DFT results

Calculations on KMo2(P2O7)2 in P-1 with r2SCAN+U yield a cell volume per atom of 13.5 Å³/atom.

Calculations on the (0001) surface of hexagonal HfPdAs in P-62m with DFT (r2SCAN) yield a surface energy γ of 0.97 J/m².

Calculations on KPrSiS4 in P21 with DFT (r2SCAN) yield an ε_∞ (r2SCAN) of 4.28.

With r2SCAN+DMFT at 600 K with a fixed double counting, paramagnetic, we obtain for hexagonal ZrRhSn in P-62c a charge gap of the paramagnetic DMFT solution of 0.0 eV, a m*/m_band (DMFT) of 1.03, a Sommerfeld parameter γ per f.u. in dynamical mean-field theory (DMFT) of 3.4 mJ/(mol K²), an instantaneous local moment (DFT+DMFT) of 1.191 μB and a long-lived local magnetic moment (DMFT) of 0.03 μB.